DFT-r2SCAN run on B diffusion along the Cu(111)/Ti-terminated TiN(111) coincidence interface, 4:3 coincidence cell, rotation angle 30°, TiN strained by -2.4% and -2.4% (remark: this method missed its lab check; an idealized interface) finished: relative energy of substitutional B, referenced to the most stable B state there = 0.32 eV, relative energy of interstitial B, referenced to the most stable B state there = 0.00 eV
DFT-PBEsol run on B diffusion along the Σ7 (21-30)[0001] symmetric tilt grain boundary in hcp Ru (remark: the same calculation in r2SCAN missed its lab check) finished: relative energy of substitutional B, referenced to the most stable B state there = 0.63 eV, relative energy of interstitial B, referenced to the most stable B state there = 0.00 eV